Computed values

1. ZrBeB (No. 187): isotropic Eliashberg theory in PBEsol superconducting Tc within the isotropic approximation to Eliashberg theory 0.5 K